{"compound": "1T-hafnium diselenide", "space_group": "P-3m1", "method": "r2SCAN+rVV10", "atomic volume [Å3/atom]": 25}
{"compound": "K₂TiCl₂I₄", "space_group": "C2/m", "system": "lattice fixed to that of K₂HfCl₂I₄", "method": "HSE06 hybrid DFT", "calculated band gap E_g [eV]": 1.9}
{"compound": "Mn₁₀PbSi", "space_group": "C2/m", "method": "BEEF-vdW", "density of states within about 0.4 eV of the Fermi energy [states/eV per atom]": 1.076, "spin polarization near the Fermi level [%]": -27.22, "largest single-site spin moment (m_max) [Bohr magnetons]": 3.417}
{"compound": "Ba₂TlInBr₅Cl", "space_group": "P1", "method": "HSE06 hybrid DFT", "calculated band gap E_g [eV]": 4.3}
{"compound": "RbCa₄P₂As", "space_group": "P4/mmm", "method": "r2SCAN meta-GGA", "electron effective mass m* [m_0]": 0.53}
{"compound": "YAlCO", "space_group": "R-3m", "method": "DFT (PBEsol)", "elastic constant C13 [GPa]": 103.4, "elastic constant C33 [GPa]": 272.1, "elastic constant C44 [GPa]": 112.0, "VRH Poisson's ratio": 0.227, "longitudinal wave speed c_L in a polycrystal [km s⁻¹]": 8.226, "speed of sound (shear waves, polycrystal) [km s⁻¹]": 4.886}
{"compound": "HfAu₄", "space_group": "I4/m", "method": "AM05", "remark": "doubtful: it includes the strain energy of another functional's geometry", "formation energy from the elements [eV/atom]": -0.4}
{"compound": "AlNiPt₂", "space_group": "P4/mmm", "method": "HSE06 hybrid DFT", "remark": "doubtful", "highest phonon frequency at q = 0 for the cell used in the calculation [cm-1]": 279.8}
{"compound": "TiCoAl₂", "space_group": "P4/mmm", "method": "DFT (PBEsol)", "lowest ω_opt(Γ) (< 0 if imaginary) [cm-1]": 144.1}
{"compound": "AlPt₃", "space_group": "Pm-3m", "method": "r2SCAN meta-GGA", "remark": "without LO-TO splitting", "maximum zone-center phonon frequency (no LO-TO splitting) [cm-1]": 214}
{"compound": "hexagonal gallium(III) nitride", "system": "biaxially strained by +1% in the (10-10) plane", "method": "GFN1-xTB (tight binding)", "strain energy per atom [meV per atom]": 1.591, "average in-plane normal stress (+ tensile, − compressive) [GPa]": 1.947}
{"compound": "Pb₂GeSiS₈", "space_group": "C2/m", "method": "DFT (PBEsol)", "lowest ω_opt(Γ) (< 0 if imaginary) [cm-1]": -78.15}